First-principles data

According to LDA, the (10-10) surface plane of MgS (magnesium sulfide) [P63mc, No. 186] (slab thickness = 3.5 Å) has an ionisation energy of 4.78 eV.
At the SevenNet-0 (machine-learned potential) level, ScPd2In7 [I4/mmm, No. 139] shows a volume per atom of 22.9 Å³ per atom.